{"formula": "GaLaCO", "sg": "#166", "xc": "HSE06", "volume [Å³/atom]": 15.6}
{"formula": "Fr6Te2SeS", "sg": "#143", "xc": "r2SCAN", "lowest optical phonon at the zone centre (negative if imaginary) [cm⁻¹]": 31.75}
{"formula": "GeSi5", "sg": "Imm2", "case": "at 4 GPa", "xc": "Tersoff (force field)", "volume [Å³/atom]": 19.6}
{"formula": "Co5Pt", "sg": "Cmmm", "xc": "r2SCAN+rVV10", "volume [Å³/atom]": 11.6}
{"formula": "LuAg3Br6", "sg": "#146", "xc": "HSE06", "theoretical smallest direct gap [eV]": 3.345}
{"formula": "Al5N2Sb3", "sg": "Imm2", "xc": "PBEsol", "volume [Å³/atom]": 19.3}
{"formula": "Ag2BeGeS4", "sg": "#82", "xc": "PET-OMAD-S (machine-learned potential)", "remark": "without LO-TO splitting", "highest zone-center phonon [cm-1]": 521}
{"formula": "Bi2Na3SbTe6", "sg": "#12", "xc": "PBEsol", "remark": "doubtful: it relaxed to a cell whose proportions differ from the given one's by over 8%", "formation energy [eV/atom]": -0.50}
{"formula": "ZrLa2BaO6", "sg": "#146", "xc": "DD-RSH-CAM", "theoretical smallest direct gap [eV]": 7.057}
{"formula": "BeLi2GeSe4", "sg": "#82", "xc": "r2SCAN", "electron effective mass [m_e]": 0.71}
{"formula": "CuGeNO", "sg": "Pmmn", "xc": "r2SCAN", "formation energy [eV/atom]": -0.26}
{"formula": "Na2Rh", "sg": "Fm-3m", "case": "at 2 GPa", "xc": "r2SCAN+SOC", "density of states within about 0.2 eV of the Fermi level [states/eV per atom]": 1.629, "largest spin moment on one atom [μB]": 0.606, "largest orbital moment on one atom, in size [μB]": 0.255}